DFT results

1. Nb at the Σ9 (221)[1-10] symmetric tilt grain boundary in bcc Mo, substituting for Mo 3.2 Å from the boundary plane, one solute atom per 0.89 nm²: DFT (r2SCAN) (remark: this method missed its lab check) segregation energy from a substitutional site in bulk Mo (negative if bound) -0.01 eV